formula	system	functional	remark	result
substitutional P at a top-layer Ru site of Al/Ru-terminated RuAl(110)	-	RPBE on rescaled rev-vdW-DF2 geometries	the same calculation in rev-vdW-DF2 missed its lab check on pure metals	substitution energy (P taken from gaseous PH3 minus 3/2 H2, Ru returned to solid Ru) -0.47 eV; segregation energy (from the like site 4.2 Å deep, negative if this site is favored) -1.62 eV
substitutional Cl at the Ta site 4.0 Å below the Al-terminated Al3Ta(110) surface	Cl displaced from the lattice site after relaxation	RPBE on rescaled rev-vdW-DF2 geometries	the same calculation in rev-vdW-DF2 missed its lab check on pure metals	substitution energy (Cl taken from gaseous HCl minus ½ H2, Ta returned to solid Ta) 3.16 eV
Cu in place of one Si atom 1.9 Å below the Si-terminated PtSi(011) surface	axes b < a < c	BEEF-vdW on rescaled rev-vdW-DF2 geometries	the same calculation in rev-vdW-DF2 missed its lab check on pure metals	substitution energy (Cu taken from solid Cu, Si returned to solid Si) 0.83 eV; segregation energy (from the like site 5.1 Å deep, negative if this site is favored) 0.38 eV
substitutional Cu at the Co site 0.7 Å below the Si-terminated CoSi2(111) surface	-	rev-vdW-DF2	this method missed its lab check on pure metals; the thin clean slab is slightly more stable with its upper planes slid	substitution energy (Cu taken from solid Cu, Co returned to ferromagnetic solid Co) 0.90 eV; segregation energy (from the like site 3.8 Å deep, negative if this site is favored) -0.48 eV
N in place of one Si atom 1.9 Å below the Si-terminated TaSi2(10-12) surface	N relaxes off the site	rev-vdW-DF2	this method missed its lab check on pure metals	substitution energy (N taken from gaseous NH3 minus 3/2 H2, Si returned to solid Si) 1.98 eV; segregation energy (from the like site 4.2 Å deep, negative if this site is favored) -0.93 eV
one Zr-for-Si substitution 4.6 Å deep in NiSi2(111) with Si termination	-	r2SCAN+rVV10 on rescaled rev-vdW-DF2 geometries	the same calculation in rev-vdW-DF2 missed its lab check on pure metals	substitution energy (Zr taken from solid Zr, Si returned to solid Si) 0.43 eV
As in place of one Mo atom 0.6 Å below the Si-terminated Mo3Si(110) surface	As relaxes off the site	BEEF-vdW on rescaled rev-vdW-DF2 geometries	the same calculation in rev-vdW-DF2 missed its lab check on pure metals	substitution energy (As taken from gaseous AsH3 minus 3/2 H2, Mo returned to solid Mo) -0.05 eV; segregation energy (from the like site 4.1 Å deep, negative if this site is favored) -1.16 eV
substitutional Sb atom in the top layer of Cu(111)	-	RPBE on rescaled rev-vdW-DF2 geometries	the same calculation in rev-vdW-DF2 missed its lab check on pure metals	substitution energy (Sb taken from gaseous SbH3 minus 3/2 H2, Cu returned to solid Cu) -1.89 eV; segregation energy (from the like site 4.1 Å deep, negative if this site is favored) -1.50 eV
C in place of one Si atom 2.6 Å below the Si-terminated MnP-type RhSi(011) surface	axes b < a < c	rev-vdW-DF2	this method missed its lab check on pure metals	substitution energy (C taken from gaseous CH4 minus 2 H2, Si returned to solid Si) 4.47 eV; segregation energy (from the like site 4.2 Å deep, negative if this site is favored) -0.41 eV
B_Ni defect 2.1 Å beneath the Al/Ni-terminated (110) surface of NiAl	B displaced from the lattice site after relaxation	RPBE on rescaled rev-vdW-DF2 geometries	the same calculation in rev-vdW-DF2 missed its lab check on pure metals	substitution energy (B taken from gaseous BH3 minus 3/2 H2, Ni returned to ferromagnetic solid Ni) 1.57 eV; segregation energy (from the like site 4.2 Å deep, negative if this site is favored) -0.38 eV
O_Ni substitutional defect 0.7 Å beneath the Ni-terminated (100) surface of δ-Ni2Si	shortest axis b, longest axis c, oxygen relaxes out of the lattice site	RPBE on rescaled rev-vdW-DF2 geometries	the same calculation in rev-vdW-DF2 missed its lab check on pure metals; the clean slab may be magnetic	substitution energy (O taken from gaseous H2O minus H2, Ni returned to ferromagnetic solid Ni) 0.93 eV
Br_Co defect 4.1 Å beneath the Al/Co-terminated (110) surface of CoAl	-	BEEF-vdW on rescaled rev-vdW-DF2 geometries	the same calculation in rev-vdW-DF2 missed its lab check on pure metals	substitution energy (Br taken from gaseous HBr minus ½ H2, Co returned to ferromagnetic solid Co) 5.85 eV
indium incorporated at one lattice site of the silicon plane that terminates the (112) surface of tetragonal MoSi2	-	BEEF-vdW on rescaled rev-vdW-DF2 geometries	the same calculation in rev-vdW-DF2 missed its lab check on pure metals	substitution energy (In taken from gaseous InH3 minus 3/2 H2, Si returned to solid Si) -2.14 eV; segregation energy (from the like site 4.4 Å deep, negative if this site is favored) -2.52 eV
W in place of one Mo atom 0.7 Å below the Mo(111) surface	-	r2SCAN+rVV10 on rescaled rev-vdW-DF2 geometries	the same calculation in rev-vdW-DF2 missed its lab check on pure metals	substitution energy (W taken from solid W, Mo returned to solid Mo) 0.13 eV; segregation energy (from the like site 5.2 Å deep, negative if this site is favored) 0.11 eV
tin incorporated at one Si lattice site 4.4 Å beneath the Si-terminated (111) surface of TiSi2 (C54)	crystal axes a, b, c in order of increasing length	RPBE on rescaled rev-vdW-DF2 geometries	the same calculation in rev-vdW-DF2 missed its lab check on pure metals; the clean surface is partly reconstructed	substitution energy (Sn taken from solid α-Sn, Si returned to solid Si) 1.44 eV
Sb in place of one Si atom in the top plane of the Ru/Si-terminated CsCl-type RuSi(110) surface	Sb relaxes off the site	BEEF-vdW on rescaled rev-vdW-DF2 geometries	the same calculation in rev-vdW-DF2 missed its lab check on pure metals	substitution energy (Sb taken from gaseous SbH3 minus 3/2 H2, Si returned to solid Si) -1.67 eV; segregation energy (from the like site 4.2 Å deep, negative if this site is favored) -2.83 eV